NbTaAl<sub>2</sub>O<sub>8</sub> in Cmmm, #65 / MACE-MPA-0 (machine-learned potential) / excess enthalpy over a mechanical mixture of Cmmm AlNbO<sub>4</sub> and Cmmm AlTaO<sub>4</sub>: -1.387 meV per atom